DFT results

isotropic Eliashberg theory in r²SCAN run on TiRuRhIn (P4/nmm) finished: r2SCAN-based critical temperature within the isotropic Migdal–Eliashberg formalism = 0.0 K
isotropic Eliashberg theory in r²SCAN run on Mo2CuBe3 (R-3m) finished: r2SCAN-based critical temperature within the isotropic Migdal–Eliashberg formalism = 0.6 K
isotropic Eliashberg theory in r²SCAN run on LiPtTe (F-43m) finished: r2SCAN-based critical temperature within the isotropic Migdal–Eliashberg formalism = 2.0 K
isotropic Eliashberg theory in r²SCAN run on YMgRh4 (P63mc) finished: r2SCAN-based critical temperature within the isotropic Migdal–Eliashberg formalism = 0.0 K
isotropic Eliashberg theory in r²SCAN run on TiCuP (Pnma) finished: r2SCAN-based critical temperature within the isotropic Migdal–Eliashberg formalism = 0.0 K
isotropic Eliashberg theory in r²SCAN run on padmaite (BiPdSe) finished: r2SCAN-based critical temperature within the isotropic Migdal–Eliashberg formalism = 0.2 K; vs experiment: superconducting temperature 1 K
isotropic Eliashberg theory in r²SCAN run on ThPb3 (Pm-3m) finished: r2SCAN-based critical temperature within the isotropic Migdal–Eliashberg formalism = 3.9 K; vs experiment: superconducting temperature 5.55 K (AuCu3 type)
isotropic Eliashberg theory in r²SCAN run on Ca2RhH6 (Fm-3m) finished: r2SCAN-based critical temperature within the isotropic Migdal–Eliashberg formalism = 0.0 K
isotropic Eliashberg theory in r²SCAN run on LiZnAl2 (P4/mmm) finished: r2SCAN-based critical temperature within the isotropic Migdal–Eliashberg formalism = 0.4 K
isotropic Eliashberg theory in r²SCAN run on Ra7BaPt (I4mm) finished: r2SCAN-based critical temperature within the isotropic Migdal–Eliashberg formalism = 0.0 K
isotropic Eliashberg theory in r²SCAN run on cubic Laves phase YRh2 finished: r2SCAN-based critical temperature within the isotropic Migdal–Eliashberg formalism = 0.0 K
isotropic Eliashberg theory in r²SCAN run on TiAl2Si (I4/mmm) finished: r2SCAN-based critical temperature within the isotropic Migdal–Eliashberg formalism = 2.0 K
isotropic Eliashberg theory in r²SCAN run on Pt5InSi (P4/mmm) finished: r2SCAN-based critical temperature within the isotropic Migdal–Eliashberg formalism = 0.0 K
isotropic Eliashberg theory in r²SCAN run on Li2AgIn (F-43m) finished: r2SCAN-based critical temperature within the isotropic Migdal–Eliashberg formalism = 0.2 K
isotropic Eliashberg theory in r²SCAN run on Zr2Al (I4/mcm) finished: r2SCAN-based critical temperature within the isotropic Migdal–Eliashberg formalism = 1.6 K
isotropic Eliashberg theory in r²SCAN run on ThRu2B2 (Fddd) finished: r2SCAN-based critical temperature within the isotropic Migdal–Eliashberg formalism = 0.0 K
isotropic Eliashberg theory in r²SCAN run on TbSc4S5 (I4/m) finished: r2SCAN-based critical temperature within the isotropic Migdal–Eliashberg formalism = 9.2 K
isotropic Eliashberg theory in r²SCAN run on Sr2Rh3Pd (R-3m) finished: r2SCAN-based critical temperature within the isotropic Migdal–Eliashberg formalism = 1.2 K
isotropic Eliashberg theory in r²SCAN run on Hf3NbTc2Ge3 (Amm2) finished: r2SCAN-based critical temperature within the isotropic Migdal–Eliashberg formalism = 4.4 K
isotropic Eliashberg theory in r²SCAN run on PdAg2 (I4/mmm) finished: r2SCAN-based critical temperature within the isotropic Migdal–Eliashberg formalism = 0.0 K
isotropic Eliashberg theory in r²SCAN run on Y2RuH6 (Fm-3m) finished: r2SCAN-based critical temperature within the isotropic Migdal–Eliashberg formalism = 1.6 K
isotropic Eliashberg theory in r²SCAN run on Th2Ag (I4/mcm) finished: r2SCAN-based critical temperature within the isotropic Migdal–Eliashberg formalism = 3.9 K; vs experiment: superconducting temperature 2.26 K
isotropic Eliashberg theory in r²SCAN run on Sn4P3S (Pm-3m) finished: r2SCAN-based critical temperature within the isotropic Migdal–Eliashberg formalism = 7.6 K
isotropic Eliashberg theory in r²SCAN run on Ra3Sr (Pm-3m) finished: r2SCAN-based critical temperature within the isotropic Migdal–Eliashberg formalism = 0.0 K